Calculated properties

Formula & Symmetry & System & Theory & Voronoi atomic spin population ρ [electrons] \\
\hline
monoclinic HfO2 & P21/c & interstitial Ir, charge +2, spin 1/2, about Ci symmetry, nucleus: Ir with 4 O at 2.01 to 2.03 Å and 2 Hf at 2.58 Å, part of the defect and with the most spin & DD-PBE0 on HSE06 geometries & 0.772 \\